First-principles data

* C2H20CuLi2N6O22P6 (#2): r2SCAN+U+rVV10 number of electrons in occupied 3d states per Cu atom 9.1, Cu 3d-band center vs. VBM (occupied states) -3.20 eV, number of electrons in occupied 2p states per C atom 1.8, C 2p-band center vs. VBM (occupied states) -6.09 eV, number of electrons in occupied 3p states per P atom 1.1, P 3p-band center vs. VBM (occupied states) -6.18 eV
* Nb3WMn4 (Pmmm): DFT-r2SCAN number of electrons in occupied 4d states per Nb atom 4.3, Nb 4d-band center vs. EF (occupied states) -3.09 eV, number of electrons in occupied 5d states per W atom 4.9, W 5d-band center vs. EF (occupied states) -3.48 eV, number of electrons in occupied 3d states per Mn atom 5.9, Mn 3d-band center vs. EF (occupied states) -2.28 eV
* YZnInTe3 (P21/m): r2SCAN+rVV10 number of electrons in occupied 5s states per Te atom 1.8, Te 5s-band center vs. VBM (occupied states) -11.22 eV, number of electrons in occupied 5p states per Te atom 4.7, Te 5p-band center vs. VBM (occupied states) -2.62 eV
* CaMg2SnCl8 (#10): r2SCAN+rVV10 number of electrons in occupied 5s states per Sn atom 2.0, Sn 5s-band center vs. VBM (occupied states) -4.50 eV, number of electrons in occupied 5p states per Sn atom 1.3, number of electrons in occupied 3p states per Cl atom 5.7, Cl 3p-band center vs. VBM (occupied states) -2.86 eV
* Y4Rh5In (#123): DFT-r2SCAN number of electrons in occupied 4d states per Y atom 2.0, Y 4d-band center vs. EF (occupied states) -2.57 eV, number of electrons in occupied 4d states per Rh atom 8.4, Rh 4d-band center vs. EF (occupied states) -2.45 eV, number of electrons in occupied 5s states per In atom 1.0, In 5s-band center vs. EF (occupied states) -6.56 eV
* Ruddlesden–Popper gadolinium titanium oxysulfide: DFT-r2SCAN number of electrons in occupied 2p states per O atom 4.9, O 2p-band center vs. VBM (occupied states) -3.97 eV, number of electrons in occupied 3p states per S atom 4.7, S 3p-band center vs. VBM (occupied states) -1.71 eV
* Rb4CdF6 (#167): DFT-r2SCAN number of electrons in occupied 4p states per Rb atom 6.0, Rb 4p-band center vs. VBM (occupied states) -7.65 eV, number of electrons in occupied 4d states per Cd atom 9.9, Cd 4d-band center vs. VBM (occupied states) -4.87 eV, number of electrons in occupied 2p states per F atom 5.8, F 2p-band center vs. VBM (occupied states) -1.03 eV
* Mg2Rh4GaSn (#123): DFT-r2SCAN number of electrons in occupied 5s states per Sn atom 1.3, Sn 5s-band center vs. EF (occupied states) -8.70 eV, number of electrons in occupied 5p states per Sn atom 2.8, Sn 5p-band center vs. EF (occupied states) -4.25 eV
* Ta6Mo5Ni (#71): DFT-r2SCAN number of electrons in occupied 5d states per Ta atom 3.9, Ta 5d-band center vs. EF (occupied states) -2.34 eV, number of electrons in occupied 4d states per Mo atom 5.4, Mo 4d-band center vs. EF (occupied states) -2.18 eV, number of electrons in occupied 3d states per Ni atom 8.7, Ni 3d-band center vs. EF (occupied states) -2.41 eV
* BaZnSiO4 (Cm): DFT-r2SCAN number of electrons in occupied 5p states per Ba atom 5.9, Ba 5p-band center vs. VBM (occupied states) -10.97 eV, number of electrons in occupied 3d states per Zn atom 9.9, Zn 3d-band center vs. VBM (occupied states) -4.24 eV, number of electrons in occupied 3p states per Si atom 0.9, Si 3p-band center vs. VBM (occupied states) -3.75 eV
* Cd4B6O13 (#217): DFT-r2SCAN number of electrons in occupied 4d states per Cd atom 9.9, Cd 4d-band center vs. VBM (occupied states) -6.12 eV, number of electrons in occupied 2p states per B atom 1.1, B 2p-band center vs. VBM (occupied states) -5.74 eV, number of electrons in occupied 2p states per O atom 5.0, O 2p-band center vs. VBM (occupied states) -2.98 eV
* LaRhPtP2 (#129): DFT-r2SCAN number of electrons in occupied 5d states per Pt atom 8.7, Pt 5d-band center vs. EF (occupied states) -4.72 eV, number of electrons in occupied 3p states per P atom 3.5, P 3p-band center vs. EF (occupied states) -4.65 eV
* Zr4TaZn5 (P4/mmm): DFT-r2SCAN number of electrons in occupied 4d states per Zr atom 3.5, Zr 4d-band center vs. EF (occupied states) -1.79 eV, number of electrons in occupied 5d states per Ta atom 4.5, Ta 5d-band center vs. EF (occupied states) -2.06 eV, number of electrons in occupied 3d states per Zn atom 9.9, Zn 3d-band center vs. EF (occupied states) -7.37 eV
* TiPd2CuAu (#11): DFT-r2SCAN number of electrons in occupied 3d states per Ti atom 2.8, Ti 3d-band center vs. EF (occupied states) -2.21 eV, number of electrons in occupied 4d states per Pd atom 9.3, Pd 4d-band center vs. EF (occupied states) -3.14 eV, number of electrons in occupied 3d states per Cu atom 9.7, Cu 3d-band center vs. EF (occupied states) -2.61 eV
* Ag2Au6In (#12): DFT-r2SCAN number of electrons in occupied 4d states per Ag atom 9.8, Ag 4d-band center vs. EF (occupied states) -4.79 eV, number of electrons in occupied 5d states per Au atom 9.8, Au 5d-band center vs. EF (occupied states) -4.47 eV, number of electrons in occupied 5s states per In atom 1.4, In 5s-band center vs. EF (occupied states) -6.24 eV
* lanthana (La2O3) (#148): DFT-r2SCAN number of electrons in occupied 5d states per La atom 1.1, La 5d-band center vs. VBM (occupied states) -1.66 eV, number of electrons in occupied 4f states per La atom 0.2, La 4f-band center vs. VBM (occupied states) -0.83 eV, number of electrons in occupied 2p states per O atom 4.8, O 2p-band center vs. VBM (occupied states) -1.15 eV
* Mn4SiO4(TeO3)Br2 (P21/m): r2SCAN+U+rVV10 number of electrons in occupied 3d states per Mn atom 5.2, Mn 3d-band center vs. VBM (occupied states) -2.50 eV, number of electrons in occupied 3p states per Si atom 0.9, Si 3p-band center vs. VBM (occupied states) -5.31 eV, number of electrons in occupied 2p states per O atom 5.2, O 2p-band center vs. VBM (occupied states) -3.94 eV
* YIr4Sn6 (I-42m): DFT-r2SCAN number of electrons in occupied 5p states per Sn atom 2.6, Sn 5p-band center vs. EF (occupied states) -4.13 eV
* La4CuZnRh2O12 (P-1): r2SCAN+U number of electrons in occupied 5d states per La atom 1.1, La 5d-band center vs. VBM (occupied states) -3.65 eV, number of electrons in occupied 4f states per La atom 0.2, La 4f-band center vs. VBM (occupied states) -2.60 eV, number of electrons in occupied 3d states per Cu atom 9.2, Cu 3d-band center vs. VBM (occupied states) -4.01 eV
* Zr2Ni2P3 (C2/m): DFT-r2SCAN number of electrons in occupied 4d states per Zr atom 3.2, Zr 4d-band center vs. EF (occupied states) -3.15 eV, number of electrons in occupied 3d states per Ni atom 8.9, Ni 3d-band center vs. EF (occupied states) -2.54 eV, number of electrons in occupied 3p states per P atom 3.8, P 3p-band center vs. EF (occupied states) -4.52 eV
* MgRhPt2B (#123): DFT-r2SCAN number of electrons in occupied 4d states per Rh atom 8.5, Rh 4d-band center vs. EF (occupied states) -2.44 eV, number of electrons in occupied 5d states per Pt atom 9.0, Pt 5d-band center vs. EF (occupied states) -3.69 eV, number of electrons in occupied 2p states per B atom 2.6, B 2p-band center vs. EF (occupied states) -5.50 eV
* YbSnI4 (#10): r2SCAN+rVV10 number of electrons in occupied 5d states per Yb atom 1.5, number of electrons in occupied 4f states per Yb atom 13.9, Yb 4f-band center vs. VBM (occupied states) -0.07 eV, number of electrons in occupied 5s states per Sn atom 2.0, Sn 5s-band center vs. VBM (occupied states) -7.31 eV, number of electrons in occupied 5p states per Sn atom 1.7
* berlinite (AlPO4) (P3121): DFT-r2SCAN number of electrons in occupied 3p states per Al atom 0.7, Al 3p-band center vs. VBM (occupied states) -4.32 eV, number of electrons in occupied 3p states per P atom 1.1, P 3p-band center vs. VBM (occupied states) -5.13 eV, number of electrons in occupied 2p states per O atom 5.1, O 2p-band center vs. VBM (occupied states) -2.63 eV
* BiGaTe3 (#11): r2SCAN+rVV10 number of electrons in occupied 5s states per Te atom 1.8, Te 5s-band center vs. VBM (occupied states) -10.95 eV, number of electrons in occupied 5p states per Te atom 4.3, Te 5p-band center vs. VBM (occupied states) -2.42 eV